At the LAK on r2SCAN geometries level, an In atom (bonded to 5 O; to 7 O without the defect; 2.70 Å from the defect) at an O vacancy (charge +2; the missing O was bonded to 1 In and 2 Ga; nearest metals Ga at 2.6 Å, In at 2.7 Å, In at 2.9 Å, Ga at 2.9 Å and Ga at 3.5 Å) in amorphous In-Ga-O with In:Ga = 2:1 (remark: such values missed their lab check, which had only other elements; a learned potential made the glass; includes a lasting rearrangement of the glass) shows a nuclear quadrupole interaction constant C_Q(¹¹⁵In) of 248 MHz.

At the rev-vdW-DF2 level, an ordered monolayer of the carboxylic acid C7H5F9O2 (R-COOH → RCOO* + H*, R = 1H,1H,2H,2H-perfluorohexyl, H* on a surface anion) on bare monoclinic HfO2(001) (1.9 molecules per nm², 1 per cell) (remark: includes a rearrangement of the surface) shows a no. of gauche bonds in tails of 0 per cell, an average number of bonds between adsorbate and surface, Nb of 2 per molecule and a mean molecule–substrate oxygen–hafnium bond distance of 2.17 Å.

At the HISS + one-dimensional multiphonon theory with HSE06 coupling level, vanadium incorporated on the La sublattice in A-type La2O3 (net spin 0 μB at charge +2 and 1 μB at charge +1) (remark: the host also self-traps holes; such values missed their lab check badly, and real capture can be far faster) shows a hole capture cross section by direct multiphonon emission at 300 K for the defect in charge state +1 of 5.2e-19 cm².

At the optB88-vdW//rev-vdW-DF2 level, MoO(OH)Br2(ads) → MoO2Br2(ads) + H(ads) on Si-terminated Mo5Si3(110) (remark: the same calculation in rev-vdW-DF2 missed its lab check; the barrier may be too low, as DFT didn't follow the whole path) shows a forward activation barrier from the adsorbed reactant of 1.36 eV.